Crystal  Symmetry  Method  Result
La2Ga3Al  Fmmm  DFT (r2SCAN)  ΔEf -0.75 eV/atom
Ni3SiP  Pmc21  DFT (r2SCAN)  number of 3d electrons per nickel atom in filled states 8.9; barycentre of the filled part of the Ni 3d band referenced to the Fermi energy -2.67 eV; number of 3p electrons per silicon atom in filled states 3.0; barycentre of the filled part of the Si 3p band referenced to the Fermi energy -4.63 eV; number of 3p electrons per phosphorus atom in filled states 3.6; barycentre of the filled part of the P 3p band referenced to the Fermi energy -4.60 eV